DFT results

crystal & space group & case & method & result & expt. \\
\hline
Ti$_2$AlN MAX phase & - & +2% uniaxial strain along [1-100], other dimensions held & HSE & calculated band gap 0.00 eV & unstrained Ti2AlN (MAX phase, P63/mmc): band gap = 0 eV (a metal, no gap) \\
RbTlO & R3m & - & MS0 & hole mass (harmonic mean over directions) 2.155 m_e & - \\
InAl$_3$N$_4$ & R3m & +3.6% biaxial strain in the (0001) plane, other dimensions held & DD-r²SCANH & calculated smallest direct gap 2.920 eV & - \\
InGa$_4$P$_2$As$_3$ & R3m & - & GFN1-xTB (tight binding) & volume 23.6 Å³ per atom & - \\